| crystal | case | functional | remark | transition-state energy (relative to the separated reactants) [eV] | activation barrier (from the adsorbed state) [eV] | reaction energy (from the separated reactants to the adsorbed products) [eV] | reaction energy (from the separated reactants to the separated products) [eV] |
|---|---|---|---|---|---|---|---|
| a-SiO2 slab with 4.1 surface OH per nm² | reaction O-H* + Hf(NMe2)4 → O-Hf(NMe2)3* + HNMe2 (Hf(NMe2)4 = tetrakis(dimethylamido)hafnium) at a full inhibitor layer of trimethoxy(propyl)silane (bound by Si(nPr)(OMe)3 + H* → SiC5H13O2* + CH4O; 2.8 per nm²), less one molecule per cell,, 1.45 nm² of surface per supercell | optB88-vdW//r²SCAN+rVV10 | not checked against measurements; one patch of a glass that a learned potential made; the slab has a lower form | -1.17 | 0.07 | -2.10 | -1.31 |